Computed values

Formula, Symmetry, System, Functional, Remark, Result
bulk ZnO (P63mc) in which lutetium occupies 2.78% of the zinc positions (impurity density 1.2×10²¹ cm⁻³), -, "periodic array of neutral dopants, at the undoped r2SCAN lattice, no spin-orbit coupling", HSE06 on r2SCAN geometries, not checked against measurements, "VBM energy of the doped crystal relative to the pristine VBM, after alignment at the host cores -0.030 eV; remaining spectral weight at the top of the valence band 90 %; fraction of the valence band edge state on lutetium 0.1 %; change in CBM energy due to doping, with the host atom cores as reference -0.122 eV; retained spectral weight at the conduction band minimum (CBM) 99 %; projection of the CBM state onto Lu 2.0 %"
Si₂ON₂ (disilicon dinitride oxide), Cmc2₁, substitutional Se impurity at the N site (Se_N), r2SCAN with HSE06 band edges, an unsure finite-size correction; the host's gap may be too narrow; the carriers probably lie mostly on the host's atoms; this method missed its lab check, (-1/-3) charge transition level above the VBM 5.77 eV; (-1/-3) charge transition level below the CBM 0.84 eV